Computed values

Calculations on the H_{i}^0 defect in IrNb2Si2 (C2/m, No. 12) (30-atom host supercell, chemical potentials taken from the elemental phases) with SG4 (remark: doubtful: it includes the strain energy of another functional's geometry) yield a ΔE_f of -0.05 eV.

With r²SCAN, we obtain for the Cu_{i}^0 defect in AsCuSe (Pnma, No. 62) (24-atom host supercell, chemical potentials taken from the elemental phases) a ΔE_f of 1.33 eV.

With r²SCAN+D3(BJ), we obtain for a neutral Se vacancy (site 1 of 3) in HfPt2S3Se3 (P3m1) (36-atom cell, from the pure elements) a ΔE_f of 2.26 eV.

Calculations on the Ga_{Ag}^0 defect in AgAlGa3 (P6_3mc, No. 186) (40-atom host supercell, chemical potentials taken from the elemental phases) with rev-vdW-DF2 (remark: doubtful: it includes the strain energy of another functional's geometry) yield a ΔE_f of 0.28 eV.